First-principles data

* RuRh2 (I4/mmm), 99Ru Mössbauer spectrum: r2SCAN meta-GGA δ_IS (Ru, rel. to Ru metal) -0.01 mm/s, ruthenium nuclear quadrupole coupling e²Qq -0.08 mm/s, zz component of the Ru electric-field-gradient tensor in its principal axis system -1.04 ×10²¹ V/m², Ru quadrupolar asymmetry parameter η_Q 0.00
* Sc2RuCuGa4 (Amm2), 99Ru Mössbauer spectrum: r2SCAN meta-GGA δ_IS (Ru, rel. to Ru metal) -0.29 mm/s, ruthenium nuclear quadrupole coupling e²Qq -0.20 mm/s, zz component of the Ru electric-field-gradient tensor in its principal axis system -2.58 ×10²¹ V/m², Ru quadrupolar asymmetry parameter η_Q 0.41
* Y3Co3Ru (Cmcm), 99Ru Mössbauer spectrum: r2SCAN meta-GGA δ_IS (Ru, rel. to Ru metal) 0.08 mm/s, ruthenium nuclear quadrupole coupling e²Qq -0.55 mm/s, zz component of the Ru electric-field-gradient tensor in its principal axis system -7.12 ×10²¹ V/m², Ru quadrupolar asymmetry parameter η_Q 0.29
* ScRuSb (Pnma), 99Ru Mössbauer spectrum: r2SCAN meta-GGA δ_IS (Ru, rel. to Ru metal) -0.53 mm/s, ruthenium nuclear quadrupole coupling e²Qq -0.54 mm/s, zz component of the Ru electric-field-gradient tensor in its principal axis system -6.98 ×10²¹ V/m², Ru quadrupolar asymmetry parameter η_Q 0.89
* Ag3Ru(NH3)6(CN)6·2H2O (P-1), 99Ru Mössbauer spectrum: r2SCAN+rVV10 δ_IS (Ru, rel. to Ru metal) -0.39 mm/s, ruthenium nuclear quadrupole coupling e²Qq 1.57 mm/s, zz component of the Ru electric-field-gradient tensor in its principal axis system 20.3 ×10²¹ V/m², Ru quadrupolar asymmetry parameter η_Q 0.86
* MoNiRu2 (P4/mmm), 99Ru Mössbauer spectrum: r2SCAN meta-GGA δ_IS (Ru, rel. to Ru metal) 0.04 mm/s, ruthenium nuclear quadrupole coupling e²Qq 0.31 mm/s, zz component of the Ru electric-field-gradient tensor in its principal axis system 3.96 ×10²¹ V/m², Ru quadrupolar asymmetry parameter η_Q 0.03
* InRuO4 (P2_1/c), 99Ru Mössbauer spectrum: r2SCAN meta-GGA δ_IS (Ru, rel. to Ru metal) 0.04 mm/s, ruthenium nuclear quadrupole coupling e²Qq -0.57 mm/s, zz component of the Ru electric-field-gradient tensor in its principal axis system -7.31 ×10²¹ V/m², Ru quadrupolar asymmetry parameter η_Q 0.33
* Nb6Ru2Al (C2/m), 99Ru Mössbauer spectrum: r2SCAN meta-GGA δ_IS (Ru, rel. to Ru metal) -0.09 mm/s, ruthenium nuclear quadrupole coupling e²Qq 0.55 mm/s, zz component of the Ru electric-field-gradient tensor in its principal axis system 7.09 ×10²¹ V/m², Ru quadrupolar asymmetry parameter η_Q 0.04